Hf4BN2 (R-3m, No. 166), (10-17) face | GGA-PBEsol | E_vac − E_F 3.99 eV
Sc11Ge10 (I4/mmm, No. 139), (213) face | r²SCAN | E_vac − E_F 3.49 eV
Ti2TaMo2 (R-3m), (01-18) surface | r²SCAN | E_vac − E_F 4.21 eV
Mo2Be3B2 (Cmmm), (130) surface | r²SCAN | E_vac − E_F 4.88 eV
Ba3Ta2O7 (I4/mmm, No. 139), (001) face | r²SCAN | E_vac − E_F 2.47 eV
Zr9O2N4 (C2/m, No. 12), (10-3) face | r²SCAN | E_vac − E_F 3.09 eV
Y2CuIn8 (P4/mmm, No. 123), (112) face | r²SCAN | E_vac − E_F 4.00 eV
Pt3In2 (P63/mmc, No. 194), (10-12) face | r²SCAN | E_vac − E_F 4.85 eV
Sc3Bi2S (Immm), (010) surface | r²SCAN | E_vac − E_F 3.56 eV
Li8Pb3 (R-3m, No. 166), (01-15) face | r²SCAN | E_vac − E_F 3.42 eV
Ti3PtC (R-3c, No. 167), (11-20) face | r²SCAN | E_vac − E_F 2.79 eV
MgCuAs (Pnma, No. 62), (013) face | GGA-PBEsol | E_vac − E_F 4.20 eV
Cu7Ge (Pmmn, No. 59), (001) face | r²SCAN | E_vac − E_F 4.71 eV
Ce3FeC3 (Cmcm, No. 63), (111) face | r²SCAN | E_vac − E_F 2.27 eV
Y4AgS2 (Cmcm, No. 63), (130) face | r²SCAN | E_vac − E_F 3.11 eV
Cu3Au-type Pd3Sn, (221) face | LDA | E_vac − E_F 4.88 eV
Ti2Nb2GaC3 (P63/mmc, No. 194), (10-10) face | r²SCAN | E_vac − E_F 3.73 eV
Ta4Nb4Ru (I4/mmm), (301) surface | r²SCAN | E_vac − E_F 4.56 eV
Sc5Te3 (P63/mcm), (10-10) surface | r²SCAN+rVV10 | E_vac − E_F 3.53 eV
NiCuBi2 (P-3m1, No. 164), (02-21) face, spin polarisation off | r²SCAN | E_vac − E_F 4.24 eV
Y3Ag3Ga8 (Immm), (001) surface | GGA-PBEsol | E_vac − E_F 3.84 eV
Y6GaSe3S2 (C2/m, No. 12), (10-1) face | r²SCAN+rVV10 | E_vac − E_F 2.85 eV
Nd3IrSi2 (Pnma), (201) surface | r²SCAN | E_vac − E_F 3.17 eV
Zr4CuP (P4/mcc, No. 124), (211) face | r²SCAN | E_vac − E_F 3.92 eV
Sr2F5 (Ibam), (010) surface | r²SCAN | E_vac − E_F 8.33 eV
Lu2GeTe (R-3m, No. 166), (10-17) face | r²SCAN+rVV10 | E_vac − E_F 4.33 eV
Ag3BiSe4 (C2/m), (110) surface | r²SCAN+rVV10 | E_vac − E_F 5.33 eV
SnTe3 (P4/mmm, No. 123), (001) face | r²SCAN+rVV10 | E_vac − E_F 4.76 eV
Rh5Ga2As (Pbam), (201) surface | r²SCAN | E_vac − E_F 4.77 eV
Zr3As (P42/n, No. 86), (231) face | r²SCAN | E_vac − E_F 3.66 eV
RhAs (Pnma), (101) surface | GGA-PBEsol | E_vac − E_F 5.05 eV
monoclinic Ni4B3, (110) face, spin polarisation off | RPBE | E_vac − E_F 4.78 eV